{"formula": "4H-silicon carbide", "case": "native carbon interstitial paired with a nitrogen interstitial, 4H polytype, charge -1, C1 symmetry, local vibrational mode: the 6th highest of 7, in a phonon gap", "xc": "r2SCAN", "remark": "its lab check passed, but had no case like this", "harmonic wavenumber [cm-1]": 699, "harmonic wavenumber (¹⁵N in place of ¹⁴N at the defect's N) [cm-1]": 696}
{"formula": "zinc-blende GaAs", "sg": "F-43m", "case": "interstitial O, charge 0, C1 symmetry, local vibrational mode: the 2nd highest of 2", "xc": "PBEsol at r2SCAN's lattice", "harmonic wavenumber (64-site cell, one k-point) [cm-1]": 420}
{"formula": "gaseous PO2F⁺", "case": "doublet, cation of: fluorodioxophosphorus", "xc": "ωB97X-D3(BJ)", "harmonic wavenumber (mode 1 of 6 in ascending order) [cm-1]": 278, "harmonic wavenumber (mode 2 of 6 in ascending order) [cm-1]": 373, "harmonic wavenumber (mode 3 of 6 in ascending order) [cm-1]": 380, "harmonic wavenumber (mode 4 of 6 in ascending order) [cm-1]": 890, "harmonic wavenumber (mode 5 of 6 in ascending order) [cm-1]": 1099, "harmonic wavenumber (mode 6 of 6 in ascending order) [cm-1]": 1449}
{"formula": "gaseous PH(OH)", "case": "name: hydrido(hydroxo)phosphorus", "xc": "ωB97X-D3(BJ)", "harmonic wavenumber (mode 1 of 6 in ascending order) [cm-1]": 441, "harmonic wavenumber (mode 2 of 6 in ascending order) [cm-1]": 857, "harmonic wavenumber (mode 3 of 6 in ascending order) [cm-1]": 920, "harmonic wavenumber (mode 4 of 6 in ascending order) [cm-1]": 1120, "harmonic wavenumber (mode 5 of 6 in ascending order) [cm-1]": 2418, "harmonic wavenumber (mode 6 of 6 in ascending order) [cm-1]": 3872}
{"formula": "bixbyite indium oxide", "sg": "Ia-3", "case": "oxygen-site carbon paired with indium-site zinc, charge +3, C1 symmetry, local vibrational mode: the highest of 3, mainly a stretch of O-C", "xc": "r2SCAN", "remark": "its lab check passed, but had no case like this", "harmonic wavenumber [cm-1]": 1347, "harmonic wavenumber (¹³C in place of ¹²C at the defect's C) [cm-1]": 1312, "harmonic wavenumber (¹⁸O in place of ¹⁶O at an O 1.28 Å from the defect's C) [cm-1]": 1330}
{"formula": "alpha-Al2O3", "sg": "R-3c", "case": "C on O's site next to interstitial H, charge +1, C1 symmetry, local vibrational mode: the 3rd highest of 3, a bend or wag of H across its bond to C", "xc": "RPBE at r2SCAN's lattice", "harmonic wavenumber [cm-1]": 1073}
{"formula": "Ge(110) covered with hydrogen except at the reacting site", "case": "band of the rock of AsH2 bonded to Ge (mixed with the wag of AsH2 bonded to Ge; one mode per cell) at the reacting site after the step AsH3(g) → AsH2* + H* (at two bonded surface atoms (bare Ge and bare Ge)), A_cell = 1.4 nm²", "xc": "rev-vdW-DF2", "remark": "the product may have lower forms", "harmonic wavenumber [cm-1]": 580}
{"formula": "β-silicon nitride", "case": "nitrogen-site carbon paired with silicon-site carbon, charge -3, C1 symmetry, local vibrational mode: the 2nd highest of 2 found about its light atoms, in a phonon gap", "xc": "HSE06 at r2SCAN's lattice", "remark": "its lab check passed, but had no case like this; further local modes may be missing; may lie within the host's longitudinal optical band", "harmonic wavenumber [cm-1]": 767}
{"formula": "gaseous BCl(OH)", "case": "name: chloro(hydroxo)boron", "xc": "ωB97X-D3(BJ)", "harmonic wavenumber (mode 1 of 6 in ascending order) [cm-1]": 378, "harmonic wavenumber (mode 2 of 6 in ascending order) [cm-1]": 530, "harmonic wavenumber (mode 3 of 6 in ascending order) [cm-1]": 745, "harmonic wavenumber (mode 4 of 6 in ascending order) [cm-1]": 1045, "harmonic wavenumber (mode 5 of 6 in ascending order) [cm-1]": 1365, "harmonic wavenumber (mode 6 of 6 in ascending order) [cm-1]": 3884}
{"formula": "α-cristobalite SiO2(101) with 4.9 OCH3 per nm²", "case": "band of the rock of CH3 bonded to O (16 modes per cell), 1.6 nm² cell", "xc": "r2SCAN+rVV10", "remark": "such values missed their lab check in r2SCAN+rVV10", "harmonic wavenumber (intensity-weighted mean) [cm-1]": 1214, "harmonic wavenumber with D in place of H [cm-1]": 928}
{"formula": "Si(100)-(2×1), with one H on each dimer atom", "case": "band of the Si-H stretch of SiH bonded to three Si (one mode per cell) at the reacting site after the step Si-H* + SiMe3Cl → Si-SiMe3* + HCl, 1.2 nm² cell", "xc": "rev-vdW-DF2", "remark": "the product may have lower forms", "harmonic wavenumber [cm-1]": 2107}
{"formula": "beta-Ga2O3", "sg": "C2/m", "case": "interstitial C, charge +2, C1 symmetry, local vibrational mode: the highest of 3, mainly a stretch of O-C", "xc": "r2SCAN", "remark": "its lab check passed, but had no case like this", "harmonic wavenumber [cm-1]": 1480, "harmonic wavenumber (¹³C in place of ¹²C at the defect's C) [cm-1]": 1445, "harmonic wavenumber (¹⁸O in place of ¹⁶O at an O 1.26 Å from the defect's C) [cm-1]": 1450}